First-principles data

r²SCAN gives the (10-11) facet of Ba$_2$Sr(AsO$_4$)$_2$ (space group No. 166) a surface energy σ of 0.63 J/m2.
r²SCAN predicts that the (100) facet of PbGe$_7$ (space group No. 215) has a surface energy σ of 0.82 J/m2.
r²SCAN+rVV10 predicts that the (100) surface of HgTe (space group F-43m) has a surface energy σ of 0.24 J/m2.
r²SCAN predicts that the (001) facet of Ti$_3$MoRe$_2$ (space group No. 65) has a surface energy σ of 2.71 J/m2.